First-principles data

Within RPBE, grain boundary diffusion of Ge along the Σ5 (310)[001] symmetric tilt grain boundary in fcc Au (remark: the same calculation in r2SCAN missed its lab check; may depend on the cell's width) is found to have an activation energy for migration of the Ge interstitial or interstitialcy along [001] of 0.35 eV and an activation energy for migration of the Ge interstitial or interstitialcy along [13̄0] of 0.52 eV.